Calculated properties

ordered NbMoGe0.5Si3.5 (P4mm) by r2SCAN -> density of states within about 0.4 eV of the Fermi energy 0.240 states/eV per atom
Se5 Te1 Zn6 (R32), constrained to the Mn6TeSe5 lattice by PBEsol (remark: doubtful) -> density of states within about 0.4 eV of the Fermi energy 0.128 states/eV per atom
ordered NbS1.25Se0.75 (P3m1), under biaxial strain of +2% in the (0001) plane by r²SCAN+D3(BJ) (remark: doubtful) -> density of states within about 0.4 eV of the Fermi energy 0.689 states/eV per atom
Ta3Si5C8 (P-4) by rSCAN -> density of states within about 0.4 eV of the Fermi energy 0.344 states/eV per atom
C3 Ta1 W1 Zr1 (P-3m1), -0.8% uniaxial strain parallel to [1-100] by PBEsol -> density of states within about 0.4 eV of the Fermi energy 0.325 states/eV per atom, ΔE vs. the undeformed cell 1.087 meV per atom, uniaxial tensile stress (negative in compression) -3.651 GPa
W3Mo5N8 (P-6m2), at 8 GPa by PBEsol -> density of states within about 0.4 eV of the Fermi energy 0.372 states/eV per atom
Co1 Ge2 Ni3 Si2 (Pmm2), -3.6% uniaxial strain parallel to [010] by r2SCAN -> density of states within about 0.4 eV of the Fermi energy 0.348 states/eV per atom, uniaxial tensile stress (negative in compression) -0.160 GPa
C5 Nb8 (R-3m) by r2SCAN -> density of states within about 0.4 eV of the Fermi energy 0.458 states/eV per atom
Cd13 Na1 (Fm-3c) by PW91 (remark: doubtful) -> density of states within about 0.4 eV of the Fermi energy 0.231 states/eV per atom
Ni1 Pd1 (Imma) by PBE -> density of states within about 0.4 eV of the Fermi energy 1.453 states/eV per atom, spin polarization around the Fermi energy -63.47 %, maximum local spin moment 0.838 μB
Cd1 Pb1 Ti2 (Pmmm) by SCAN -> density of states within about 0.4 eV of the Fermi energy 0.774 states/eV per atom
As1 Cl1 Cu2 (P-6m2), at a pressure of 8 GPa by r²SCAN+D3(BJ) -> density of states within about 0.4 eV of the Fermi energy 0.251 states/eV per atom
P1 Sb1 Zn3 (Cmme), at a pressure of 16 GPa by LDA -> density of states within about 0.4 eV of the Fermi energy 0.213 states/eV per atom
ordered Hf0.5Zr2.5Ti2Si3 (Amm2) by r2SCAN -> density of states within about 0.4 eV of the Fermi energy 0.539 states/eV per atom
Ti2Re2Se7Te (Pm) by r²SCAN+rVV10 -> density of states within about 0.4 eV of the Fermi energy 0.400 states/eV per atom
C1 N2 Ti3 (C2/m), C2/m-type ordering by TPSS -> density of states within about 0.4 eV of the Fermi energy 0.337 states/eV per atom
C6 Si5 Ta1 (P3m1) by MS2 -> density of states within about 0.4 eV of the Fermi energy 0.174 states/eV per atom
Hf2ZrNbO8 (P-4m2), at 1.5 GPa by PBE (remark: doubtful) -> density of states within about 0.4 eV of the Fermi energy 0.262 states/eV per atom
Ga1 Ge1 In10 (C2) by PBEsol -> density of states within about 0.4 eV of the Fermi energy 0.464 states/eV per atom
Nb1 O8 Ta2 W1 (Imm2), (001) plane strained biaxially by +1.6%, remaining dimensions unchanged by r2SCAN (remark: doubtful: the cells may differ in a second way, such as a distortion that only some of them made, so their differences needn't come from the stated change) -> density of states within about 0.4 eV of the Fermi energy 0.386 states/eV per atom
PdSi (Pmmn) by PBE -> density of states within about 0.4 eV of the Fermi energy 0.242 states/eV per atom
τ-Ti2Co21B6 by PBE -> density of states within about 0.4 eV of the Fermi energy 1.057 states/eV per atom, spin polarization around the Fermi energy -45.54 %, maximum local spin moment 1.638 μB
Ni2 Pt1 (I4/mmm) by WC -> density of states within about 0.4 eV of the Fermi energy 1.459 states/eV per atom, spin polarization around the Fermi energy -46.58 %, maximum local spin moment 0.663 μB
Hf3 S2 Se8 Ta2 (Cm), under biaxial strain of -1% in the (010) plane by PBE+D3(BJ) -> density of states within about 0.4 eV of the Fermi energy 0.320 states/eV per atom, ΔE vs. the undeformed cell 1.487 meV per atom, mean in-plane normal stress in the tension-positive convention -1.021 GPa
CrFePd2P2 (P-62m) by PBE -> density of states within about 0.4 eV of the Fermi energy 0.709 states/eV per atom, spin polarization around the Fermi energy -34.05 %, maximum local spin moment 2.623 μB
C4 Si3 Ta1 (P3m1), +3% uniaxial strain parallel to [11-20] by WC -> density of states within about 0.4 eV of the Fermi energy 0.153 states/eV per atom
ordered NbWSe3.5Te0.5 (Cm), (100) plane strained biaxially by +3%, remaining dimensions unchanged by PBE+D3(BJ) (remark: doubtful) -> density of states within about 0.4 eV of the Fermi energy 0.456 states/eV per atom
Al2 C4 Ta3 Ti3 (P-3m1), under biaxial strain of +1.6% in the (11-20) plane by SCAN -> density of states within about 0.4 eV of the Fermi energy 0.282 states/eV per atom
Re1 Se1 Te1 (P3m1) by LDA -> density of states within about 0.4 eV of the Fermi energy 0.795 states/eV per atom, maximum local spin moment 0.000 μB
ZrTaN2 (P-6) by PBEsol (remark: doubtful) -> density of states within about 0.4 eV of the Fermi energy 0.406 states/eV per atom
Re2 Sn1 Te8 W1 (Pm), at a pressure of 8 GPa by PBE+D3(BJ) -> density of states within about 0.4 eV of the Fermi energy 0.525 states/eV per atom
ordered W0.75Mo0.25Se0.5Te1.5 (Pm) by PBE+D3(BJ) -> density of states within about 0.4 eV of the Fermi energy 0.291 states/eV per atom